DFT results

Hf3TiTe8, Se(Te) (next to 3 Hf) in a sheet, 1 out of 24; r2SCAN+SOC (remark: doubtful: it includes the strain energy of another functional's geometry); substitution energy -0.84 eV